Simulation summary

Formula, Method, Remark, "Adsorption energy from the isolated gas-phase atom, surface-incorporated or rearranged configuration [eV]"
lone Ti adatom on biaxially stretched single-layer MoS2 (1.5% tensile strain), r2SCAN+rVV10, "this method missed its lab check on metal adatoms; functionals disagree on its spin; one such structure, met by chance", -3.159
"a single Al adatom on Si(100)-(2×1), with one Cl on each dimer atom", r2SCAN+rVV10, "this method missed its lab check on metal adatoms; a lower site may have been missed; probably depends on the cell's size; one such structure, met by chance", -2.498
"a single Al adatom at an A step (with a square microfacet), with W in every second site of its edge, of Al(111)", DFT (PBEsol), "the same calculation in r2SCAN+rVV10 missed its lab check on metal adatoms; probably depends on the cell's size; the added element's arrangement is assumed; one such structure, met by chance", -4.245
"lone W adatom on the Pb-alloyed Ru(0001) surface, with Pb in 25% of top-layer sites", DFT (PBEsol), "the same calculation in r2SCAN+rVV10 missed its lab check on metal adatoms; a lower site may have been missed; the added element's arrangement is assumed; one such structure, met by chance", -9.845